DFT results

Task: estimate the r²SCAN result for the La₅YAs₆(010) surface in C2/m (19.3 Å film).
Answer: work function φ 3.29 eV